DFT results

Task: estimate the GGA-PBEsol result for MnCr₂ in C2/m.
Answer: density of states within about 0.2 eV of the Fermi energy 1.226 states/eV per atom

Q: What does r²SCAN give for Pt₃Ta₂ in Immm?
A: The density of states within about 0.2 eV of the Fermi energy is 0.505 states/eV per atom.

Q: What does GGA-PBEsol give for Co₂NiNb in P4/mmm?
A: The density of states within about 0.2 eV of the Fermi energy is 0.669 states/eV per atom, the avg. Fermi velocity vF is 2.431 10⁵ m/s, the max. atomic spin moment ms is 0.389 μ_B, the MAE per atom (> 0 for easy axis) is -0.004 meV atom⁻¹, the magneto-crystalline anisotropy energy (MAE) per volume (positive values favour an easy axis) is -0.055 MJ/m³ and the μ_orb of the most magnetic element is 0.017 μ_B.

Task: estimate the vdW-DF3-opt2 result for BiAg₃Se₄ in I-42m.
Answer: density of states within about 0.2 eV of the Fermi energy 0.576 states/eV per atom

Q: What does r²SCAN give for Mo₄TaTi in F-43m?
A: The density of states within about 0.2 eV of the Fermi energy is 0.623 states/eV per atom.

Q: What does GGA-PBEsol give for Cs2KTiF6 in Fm-3m (remark: doubtful: the cells may be in different spin or electronic states, so their differences needn't come from the stated change)?
A: The density of states within about 0.2 eV of the Fermi energy is 0.819 states/eV per atom.

Task: estimate the r²SCAN result for Ti3Nb3C4 in P3m1 (on the lattice of Ti3Cr3C4).
Answer: density of states within about 0.2 eV of the Fermi energy 0.486 states/eV per atom

Q: What does r²SCAN give for TaP in P63/mmc?
A: The density of states within about 0.2 eV of the Fermi energy is 0.451 states/eV per atom, the avg. Fermi velocity vF is 5.534 10⁵ m/s, the Hill shear modulus is 40.91 GPa, the aggregate Young's modulus Y (VRH) is 113.0 GPa, the c11 is 224.9 GPa and the c12 is 194.5 GPa.

Task: estimate the r²SCAN result for AuLaZn₂Te₄ in P2/m.
Answer: density of states within about 0.2 eV of the Fermi energy 0.100 states/eV per atom

Task: estimate the DFT-LDA result for AlPd₃CoNi in P-6m2 (on the lattice of NiAuPd3Al).
Answer: density of states within about 0.2 eV of the Fermi energy 1.206 states/eV per atom, spin polarisation near the Fermi level -68.40 % and max. atomic spin moment ms 1.924 μ_B

Q: What does MVS give for Ir₄V₂Ti₂ScY in C222 (-4.5% biaxial strain in the (001) plane)?
A: The density of states within about 0.2 eV of the Fermi energy is 0.581 states/eV per atom.

Task: estimate the r²SCAN result for NpPd2Si2 in I4/mmm (remark: not the ground state).
Answer: density of states within about 0.2 eV of the Fermi energy 0.721 states/eV per atom, spin polarisation near the Fermi level 14.61 % and max. atomic spin moment ms 3.674 μ_B

Q: What does HSE give for InPd₆V in P4/mmm (remark: doubtful: the run may have ended in a false, metastable or unconverged electronic or spin state)?
A: The density of states within about 0.2 eV of the Fermi energy is 0.322 states/eV per atom and the spin polarisation near the Fermi level is 47.93 %.

Q: What does HSE12 give for Zr₂MgN in C2/m?
A: The density of states within about 0.2 eV of the Fermi energy is 0.373 states/eV per atom and the avg. Fermi velocity vF is 4.816 10⁵ m/s.

Task: estimate the rev-vdW-DF2 result for Hf₃S₄SeTe in P3m1 (+1.6% biaxial strain in the (0001) plane).
Answer: density of states within about 0.2 eV of the Fermi energy 0.213 states/eV per atom, strain energy Es 5.214 meV atom⁻¹ and mean in-plane stress (negative in compression) 2.108 GPa

Task: estimate the HSE result for YRu2AsP in I4mm.
Answer: density of states within about 0.2 eV of the Fermi energy 0.286 states/eV per atom

Task: estimate the DFT-LDA result for RhNi3Cu4 in I4/mmm.
Answer: density of states within about 0.2 eV of the Fermi energy 1.549 states/eV per atom, spin polarisation near the Fermi level -32.77 % and max. atomic spin moment ms 0.368 μ_B

Task: estimate the r²SCAN result for lanthanum diantimonide (LaSb₂) in Cmmm (on the lattice of LaBi2).
Answer: density of states within about 0.2 eV of the Fermi energy 0.415 states/eV per atom

Task: estimate the GGA-PBEsol result for TiCuNi3Al in Amm2.
Answer: density of states within about 0.2 eV of the Fermi energy 0.714 states/eV per atom

Task: estimate the PBEsol+SOC result for face-centered cubic antimony.
Answer: density of states within about 0.2 eV of the Fermi energy 0.681 states/eV per atom

Task: estimate the GGA-PBEsol result for Ni₄Pd₃ in Immm.
Answer: density of states within about 0.2 eV of the Fermi energy 1.600 states/eV per atom, spin polarisation near the Fermi level -78.83 % and max. atomic spin moment ms 0.767 μ_B

Task: estimate the MS-B86bl result for ruthenium(III) oxide (Ru₂O₃) in Cmcm.
Answer: density of states within about 0.2 eV of the Fermi energy 0.530 states/eV per atom

Q: What does HSE12 give for AlInAsSb in P4/mmm?
A: The density of states within about 0.2 eV of the Fermi energy is 0.424 states/eV per atom and the avg. Fermi velocity vF is 8.795 10⁵ m/s.

Q: What does HISS+SOC give for NiAs-type SnPt in P6₃/mmc?
A: The density of states within about 0.2 eV of the Fermi energy is 0.285 states/eV per atom and the avg. Fermi velocity vF is 12.96 10⁵ m/s.